First-principles data

crystal	space group	case	method	remark	result
a-InGaZnO4 at a low density of 4.75 g/cm³	-	O atom (bonded to 1 In and 2 Ga; 3.45 Å from the defect) at interstitial H (charge -1; as a hydroxyl; nearest metals In at 2.5 Å, Zn at 2.5 Å, In at 2.8 Å, Ga at 2.9 Å and In at 3.0 Å)	DFT (r2SCAN)	such values missed their lab check; a learned potential made the glass; metals trap two of the electrons, and in HSE06 such forms are almost never as stable as charge +1	nuclear quadrupole coupling constant C_Q of ¹⁷O 5.21 MHz; η_Q 0.45
Al(C2H5)2(EtCp) adsorbed on Al/Co-terminated CoAl(110)	-	-	detailed balance with unit sticking on optB88-vdW//rev-vdW-DF2	the same calculation in rev-vdW-DF2 missed its lab check on binding energies	log10 of the thermal desorption rate constant k_des in s⁻¹ at 200 °C -8.8; log10 of the thermal desorption rate constant k_des in s⁻¹ at 300 °C -3.6; log10 of the thermal desorption rate constant k_des in s⁻¹ at 400 °C 0.1
α-quartz silica	P3_221, trigonal	O_i–P_Si center, charge 0, spin 1/2, about C2 symmetry, nucleus: O with 1 Si at 1.61 Å and 1 P at 1.65 Å, 2.14 Å from the atom with the most spin, mean of 2 alike	hybrid DFT (HSE06)	-	¹⁷O A-tensor eigenvalue of smallest magnitude 1.85 MHz; oxygen-17 hyperfine interaction tensor eigenvalue with the middle absolute value 1.93 MHz; principal component of A(¹⁷O) with the largest absolute value -63.0 MHz; core-polarisation term of the isotropic ¹⁷O HFCC 17.5 MHz
amorphous In-Ga-O with In:Ga = 1:2	-	Ga atom (neighbours O at 1.80, 1.83, 1.87 and 1.92 Å; nearest metal Ga at 2.93 Å; 1.91 Å from the defect) at an O vacancy (charge +2; the missing O was bonded to 1 In and 2 Ga; nearest metals Ga at 1.7 Å, Ga at 1.9 Å, In at 2.2 Å, In at 3.2 Å and Ga at 3.5 Å)	DFT (r2SCAN)	such values missed their lab check; a learned potential made the glass	⁷¹Ga NMR quadrupolar coupling parameter C_Q -17.7 MHz; η_Q 0.81
clean (110) surface of molybdenum	-	reaction Mo(NMe2)4 → C8H23MoN4* + H* (by C-H scission; Mo(NMe2)4 = tetrakis(dimethylamido)molybdenum) at a full inhibitor layer of acetic acid (bound by AcOH → C2H3O* + O* + ½ H2; 3.9 per nm²), in-plane cell area 1.54 nm², pressure of the gas 10 Pa	transition-state theory on rev-vdW-DF2//r²SCAN+rVV10	not checked against measurements; a product has no bond to the surface, and might desorb; an unconfirmed saddle; with estimated vibrations	log10 of the rate constant of the reverse reaction in s⁻¹ at 250 °C 5.9
the gas-phase ion-pair formation e⁻ + SO2H2 → HSO2⁺ (rearranged) + H⁻ + e⁻	-	-	CCSD(T)//ωB97X-D3(BJ)	not checked against measurements	minimum energy thermochemically required for the reaction at 0 K 10.14 eV
wurtzite beryllium oxide	P6_3mc, hexagonal	N_i defect	DFT (r2SCAN)	this charge state isn't settled	nearest-neighbour distance d_NN of N (neighbour: O), charge +2 1.17 Å; nearest-neighbour distance d_NN of N (neighbour: O), charge 0 1.34 Å; nearest-neighbour distance d_NN of N (neighbour: O), charge -1 1.41 Å; nearest-neighbour distance d_NN of N (neighbour: Be), charge -3 1.65 Å
Si dangling bond (backed by three O) with added Cl near the interface of SiO2 on Si0.75Ge0.25(110) strained to Si	-	distance from interface 2 into the amorphous SiO2: 4.3 Å	HISS	one site in one model; shallow levels aren't counted; a lower structure may be missing	stable charge state for E_F from E_V to E_C in Si0.75Ge0.25 0.00 e
ZnF2 bulk phase	P42/mnm	etch reaction ZnF2(s) + HCl(g) → ZnFCl(g) + HF(g)	RPBE//r²SCAN+rVV10	only r2SCAN+rVV10 has a lab check's verdict	overall energy of reaction per atom etched 0.65 eV
NH2/OH/NH-terminated a-Si2N2O (1.7, 3.4 and 3.4 groups/nm², respectively)	-	etch step (*NH)(*O)SiF2 + HF(g) + HF(g) → (*O)SiF3···*NH2 + HF(g) (HF adding across the Si-N back bond, with a second HF as the proton's relay; once the site has reacted with 1 HF), starting coordination of the Si site: 2 F at 1.58, 1.60 Å + 1 O at 1.62 Å + 1 N at 1.68 Å, A_cell = 1.18 nm²	transition-state theory on RPBE//r²SCAN+rVV10	r2SCAN+rVV10 missed its lab check on barriers; a higher saddle may lie on the way; its edge-sharing tetrahedra may be unusually reactive; one patch of a glass that a learned potential made; one site of one small amorphous model; the surface is metastable, as it has a lower form	log10 of the rate constant in s⁻¹ for reaction from the adsorbed state at 25 °C -6.0; log10 of the rate constant in s⁻¹ for reaction from the adsorbed state at 250 °C 1.5; log10 of the rate constant in s⁻¹ for reaction from the adsorbed state at 600 °C 5.4
8.33 cation% In-doped layered hexagonal AlN (buckling suppressed, dopants filling complete columns parallel to c)	-	relaxed lattice, Al44In4N48 simulation cell	r²SCAN+rVV10	-	cell volume normalized per cation site 20.26 Å3; c/a 1.278
adsorbed CH3F on amorphous HfO2 at an OH coverage of 6.7 groups per nm²	-	coverage 0.84 × 10¹⁴ cm⁻², molecular state	r²SCAN+rVV10	one small patch, and a learned potential made the glass	adsorbate charge state from Bader charge analysis (net charge, electron gain negative) -0.01 e; shift in the local vacuum level above the surface upon adsorption -0.19 eV